Calculated properties

When a Si atom (bonded to 4 F, and to O of the surface) of intact adsorbed SiF4 on fluorinated monoclinic HfO2(001), with 7.6 bridging F per nm² (coverage 0.95 per nm²) is calculated with r2SCAN+rVV10 (remark: one of several forms of this termination; the surface is metastable, as it has a lower form; at best metastable, as a reacted form is lower), the shortest Si–F bond length is 1.57 Å, the max. Si-F bond distance is 1.83 Å, the bond length between adsorbate Si and surface O is 1.66 Å and the Δz above the uppermost heavy atom of the adsorbate-free surface is 1.2 Å.